First-principles data

crystal  space group  case  method  result  experimental value
ZrNiSi2  Pmn21  (001)-plane biaxial strain: +0.8%  LDA  average volume per atom 13.8 A^3/atom  -
B3 AgBr  -  -  PBEsol  theoretical density 5.363 g/cm^3; average nearest-neighbor distance 2.663 angstrom; cell parameter a 6.150 angstrom; average Ag-site bond length (4 nearest neighbors) 2.663 angstrom  AgBr (Fm-3m): density 6.49 g/cm³